Simulation summary

With r2SCAN meta-GGA, we obtain for NiBe2 [Fddd] a formation energy of -0.33 eV/atom.
Calculations on the Ni5(PO4)4(1-10) surface [P-1] with r2SCAN meta-GGA yield an E_vac − E_F of 7.30 eV.
With HISS, we obtain for ZnAl2S4 [I-4] a calculated E_g (HISS) of 4.74 eV and a calculated smallest vertical gap relative to the band gap E_g, both from HISS of 0.03 eV. As measured, ZnAl2S4 (spinel, Fd-3m) has a band gap of 3.42 eV.
Calculations on the (100) surface of BiRhSe [P213] with RPBE yield a RPBE-calculated hydrogen adsorption energy ΔE_H* of 0.01 eV.